| formula | symmetry | system | method | remark | result |
|---|---|---|---|---|---|
| diamond cubic Si | - | gold–boron defect pair (Au_Si–B_Si), in its lowest form at each charge | HSE06 hybrid DFT | the spin is unsure; the pair may not be bound | (1-/0) acceptor level above the valence band 0.62 eV; pressure dependence of the (0/-1) level above EV, d(ET − EV)/dP 14 meV/GPa; pressure coefficient of EC − ε(0/-1) -32 meV/GPa |
| m-HfO2 | - | silicon–tungsten defect pair (Si_Hf–W_Hf), net spin 2 μB at charge 0 and 1 μB at charge -1, in a metastable form at charge 0 | DD-r2SCAN | may be a broken-symmetry spin state | (1-/0) acceptor level above the valence band 4.05 eV; (1-/0) acceptor level below the conduction band 2.53 eV |
| wurtzite BeO | P63mc | Li on Be's site, net spin 1 μB at charge 0 and 0 μB at charge -1 | DD-r2SCAN | - | (1-/0) acceptor level above the valence band 2.04 eV; (1-/0) acceptor level below the conduction band 9.67 eV |
| ordered Mg0.5Zn0.5O | Pmc21, no. 26 | nickel at the zinc position, an ordered alloy | HSE06 hybrid DFT | less sure for a partly filled d or f shell; the host's gap may be too narrow; this method missed its lab check | (0/1+) donor level above the valence band 1.48 eV; (0/1+) donor level below the conduction band 2.39 eV |
| rhombohedral LaAlO3 | - | molybdenum interstitial | HSE06 hybrid DFT | a lower state may be missing; the guest may have taken a host atom's site; less sure for a partly filled d or f shell; r2SCAN misplaces the host's 4f levels; the host's gap may be too narrow; this method missed its lab check | (4+/5+) transition level above the valence band 2.01 eV; (4+/5+) transition level below the conduction band 3.47 eV; (2+/4+) transition level above the valence band 2.57 eV; (2+/4+) transition level below the conduction band 2.91 eV |
| zinc-blende BN | - | silicon interstitial | DD-RSH-CAM | a lower state may be missing; the guest may have taken a host atom's site; this method missed its lab check | (2+/4+) transition level above the valence band 2.03 eV; (2+/4+) transition level below the conduction band 4.52 eV; (1+/2+) double donor level above the valence band 3.03 eV; (1+/2+) double donor level below the conduction band 3.51 eV; (0/1+) donor level above the valence band 3.65 eV; (0/1+) donor level below the conduction band 2.89 eV |
| zinc-blende Si0.5Ge0.5 | - | gold at the silicon position, an ordered alloy, in its lowest form at each charge | r2SCAN meta-GGA | the spin is unsure; not checked against measurements | (0/1+) donor level above the valence band 0.12 eV; pressure dependence of the (+1/0) level above EV, d(ET − EV)/dP -1 meV/GPa; pressure coefficient of EC − ε(+1/0) -17 meV/GPa |
| rhombohedral BaTiO3 | R3m | Bi on Ba's site | DD-RSH-CAM | spin-orbit coupling matters here, and is left out | (0/1+) donor level above the valence band 3.69 eV; (0/1+) donor level below the conduction band 1.50 eV |
| Ga7AlAs8 | F-43m | Hf on Ga's site, an ordered alloy, on the 24g site with 4 As neighbours at a mean 2.46 Å | G0W0 from r2SCAN + r2SCAN relaxation energies | spin-orbit coupling matters here, and is left out; less sure for a partly filled d or f shell; not converged with the cell's size; not checked against measurements | (0/1+) donor level above the valence band 1.46 eV |
| HfSiO4 | I41/amd, no. 141 | iron at the silicon position | HSE06 hybrid DFT | less sure for a partly filled d or f shell; the host's gap may be too narrow; this method missed its lab check | (0/1+) donor level above the valence band 1.15 eV; (0/1+) donor level below the conduction band 6.09 eV; (1-/0) acceptor level above the valence band 1.96 eV; (1-/0) acceptor level below the conduction band 5.28 eV; (2-/1-) double acceptor level above the valence band 5.21 eV; (2-/1-) double acceptor level below the conduction band 2.04 eV |
| inverse spinel Zn2SnO4 | P4122, no. 91 | gold interstitial | DD-RSH-CAM | a lower state may be missing; the guest may have taken a host atom's site; spin-orbit coupling matters here, and is left out; less sure for a partly filled d or f shell; the host's gap may be too wide; this method missed its lab check | (3+/4+) transition level above the valence band 1.60 eV; (3+/4+) transition level below the conduction band 3.18 eV; (1+/3+) transition level above the valence band 1.88 eV; (1+/3+) transition level below the conduction band 2.90 eV |
| zinc-blende GaSb | - | gallium on the antimony site, net spin 1 μB at charge -1 and 0 μB at charge -2 | HSE06 hybrid DFT | depends on the cell's size | (2-/1-) double acceptor level above the valence band 0.24 eV; (2-/1-) double acceptor level below the conduction band 0.53 eV |
| bixbyite Y2O3 | - | germanium–hydrogen defect pair (Ge_Y–H_i), in its lowest form at each charge | DD-r2SCAN | its two charges lie on unlike sites or axes; not checked against measurements | (0/2+) transition level above the valence band 4.10 eV; pressure dependence of the (+2/0) level above EV, d(ET − EV)/dP 45 meV/GPa; pressure coefficient of EC − ε(+2/0) -16 meV/GPa |
| Pd substituting for Mo in free-standing monolayer 2H-MoTe2 | - | - | rev-vdW-DF2 | such values missed their lab check | (2-/1-) double acceptor level above the valence band 1.37 eV; (2-/1-) double acceptor level below the conduction band -0.26 eV |
| bixbyite Sc2O3 | - | ruthenium at the scandium position, on the 8a site with 6 O neighbours at a mean 2.12 Å | r2SCAN with HSE06 band edges | less sure for a partly filled d or f shell; the host's gap may be too narrow | (1+/2+) double donor level above the valence band 1.96 eV; (1+/2+) double donor level below the conduction band 3.73 eV; (0/1+) donor level above the valence band 2.91 eV; (0/1+) donor level below the conduction band 2.78 eV; (1-/0) acceptor level above the valence band 3.69 eV; (1-/0) acceptor level below the conduction band 2.00 eV |
| ordered Ga0.125Al0.875N | Cm, no. 8 | iridium at the gallium position, an ordered alloy | G0W0 from r2SCAN + r2SCAN relaxation energies | spin-orbit coupling matters here, and is left out; less sure for a partly filled d or f shell; the host's gap may be too narrow; not converged with the cell's size; not checked against measurements | (1+/2+) double donor level above the valence band 1.77 eV |